Pt6AlGa [I-42m] by BEEF-vdW (remark: doubtful: it includes the strain energy of another functional's geometry) → E_mix (ref. Pt₃Al and Pt₃Ga, both I4/mcm) 2.075 meV atom⁻¹